DFT results

PET-OMat-S (machine-learned potential) gives Laves phase CsBi2 (space group Fd-3m) a shear modulus (Hill average) of 13.58 GPa, a Young's modulus (Hill average) of 35.46 GPa, an elastic constant C11 of 50.79 GPa, an elastic constant C12 of 20.10 GPa, an elastic constant C44 of 12.52 GPa and a Poisson's ratio (Hill average) of 0.305. MACE-MPA-0 (machine-learned potential) gives Sr$_{2}$ZrPbO$_{6}$ (space group Fm$\bar{3}$m, #225) a shear modulus (Hill average) of 65.93 GPa, a Young's modulus (Hill average) of 170.7 GPa, an elastic constant C11 of 259.1 GPa, an elastic constant C12 of 78.17 GPa and an elastic constant C44 of 53.25 GPa. MACE-MPA-0 (machine-learned potential) predicts that NiFe$_{9}$ (space group P$\bar{6}$m2, #187) has a shear modulus (Hill average) of 53.75 GPa, a Young's modulus (Hill average) of 127.4 GPa, an elastic constant C11 of 178.9 GPa, an elastic constant C12 of 64.84 GPa, an elastic constant C13 of -10.72 GPa and an elastic constant C33 of 173.4 GPa. DFT (PBE) gives TiCuAl (space group P3m1) (remark: doubtful: differences from other cells or methods may come from unequal k-meshes, smearings or other settings) a shear modulus (Hill average) of 46.25 GPa, a Young's modulus (Hill average) of 120.9 GPa, an elastic constant C11 of 166.7 GPa, an elastic constant C12 of 61.54 GPa, an elastic constant C13 of 68.23 GPa and an elastic constant C33 of 221.2 GPa. MACE-MPA-0+D3(BJ) (machine-learned potential) gives AlSi$_{2}$NbO$_{8}$ (space group I$\bar{4}$m2, #119) a shear modulus (Hill average) of 33.08 GPa, a Young's modulus (Hill average) of 94.94 GPa, an elastic constant C11 of 308.1 GPa, an elastic constant C12 of 243.8 GPa, an elastic constant C13 of 166.3 GPa and an elastic constant C33 of 415.8 GPa. PET-OMat-S+D3(BJ) (machine-learned potential) predicts that Ga$_{5}$Al$_{3}$Te$_{8}$ (space group P3m1, #156) has a shear modulus (Hill average) of 15.90 GPa, a Young's modulus (Hill average) of 37.81 GPa, an elastic constant C11 of 66.25 GPa, an elastic constant C12 of 16.63 GPa, an elastic constant C13 of 4.51 GPa and an elastic constant C33 of 24.31 GPa. DFT-LDA predicts that CuAu-I ordered InGaAs2 (space group P-4m2) (remark: doubtful) has a shear modulus (Hill average) of 33.14 GPa, a Young's modulus (Hill average) of 85.04 GPa, a Poisson's ratio (Hill average) of 0.283, a Vickers hardness (empirical estimate) of 5.003 GPa, a longitudinal speed of sound in a polycrystal of 4.429 km/s and a transverse speed of sound in a polycrystal of 2.436 km/s. PET-OMat-S (machine-learned potential) gives CoAu$_{4}$ (space group P$\bar{1}$, #2) a shear modulus (Hill average) of 18.87 GPa, a Young's modulus (Hill average) of 54.09 GPa, a highest zone-centre vibration of the computed cell of 158.9 cm⁻¹, a Poisson's ratio (Hill average) of 0.433, a longitudinal speed of sound in a polycrystal of 3.099 km/s and a transverse speed of sound in a polycrystal of 1.061 km/s.